First-principles data

Compound  Space group  System  Method  Result
indium arsenide (InAs)  #216  uniaxial tension along [100] superimposed on a constant hydrostatic pressure of 8 GPa, other stress components relaxed, stress and strain relative to the hydrostatic state  DFT (r2SCAN)  strain enthalpy (at 1% tensile strain) 0.4 meV/atom; strain enthalpy (at 2.5% tensile strain) 2.4 meV/atom; strain enthalpy (at 5% tensile strain) 10.2 meV/atom; strain enthalpy (at 7.5% tensile strain) 23.9 meV/atom; strain enthalpy (at 10% tensile strain) 44.0 meV/atom; strain enthalpy (at 12.5% tensile strain) 70.6 meV/atom
tungsten carbide (WC)  #187  structure type WC, shear plane (0001), shear direction [1-100], constant hydrostatic stress 2 GPa (tensile), other σij relaxed, τ and γ taken from the hydrostatic state  DFT (r2SCAN)  strain enthalpy (at 1.4% shear strain) 2.0 meV/atom; strain enthalpy (at 3.5% shear strain) 12.4 meV/atom; strain enthalpy (at 7% shear strain) 49.1 meV/atom; strain enthalpy (at 10.5% shear strain) 107.4 meV/atom; strain enthalpy (at 12.2% shear strain) 143.2 meV/atom; strain enthalpy (at 14% shear strain) 181.9 meV/atom